Simulation summary

transition-state theory on r²SCAN+rVV10 run on hydroxylated monoclinic ZrO2(-111), with 4.5 bridging OH per nm², carrying the product of O-H* + Mo(NtBu)2(NMe2)2 → O-Mo(NtBu)2(NMe2)* + HNMe2, reaction Mo(NtBu)2(NMe2)* + H2 → MoH(NtBu)2* + HNMe2, 1.33 nm² surface unit cell, gas-phase pressure of 10 Pa (remark: not checked against measurements) finished: log10(k_des/s⁻¹) of the gaseous product at 250 °C = 10.3, log10 of the reaction probability per surface collision at 250 °C = -18.0
transition-state theory on r²SCAN+rVV10 run on 0.50 ML O/W(110) in the (2×1) phase (3-fold hollow sites), reaction [C4H9S]* + HfCl4 → Cl* + [C4H9S]HfCl3* at a full inhibitor layer of butanethiol (bound by BuSH → C4H9S* + ½ H2; 5.3 per nm²), less one molecule per cell,, 1.70 nm² surface unit cell, gas-phase pressure of 10 Pa (remark: not checked against measurements; from a constrained structure, not a true saddle; the product can fall back, so it assumes a further step that takes 1 s; the reference layer relaxed to a lower form; the top may be a constrained point on the way into the layer; with estimated vibrations) finished: log10 of the site-normalised net rate (s⁻¹) at 150 °C, parallel reactions not considered = -7.9, log10 of the site-normalised net rate (s⁻¹) at 250 °C, parallel reactions not considered = -6.4, log10 of the site-normalised net rate (s⁻¹) at 350 °C, parallel reactions not considered = -6.2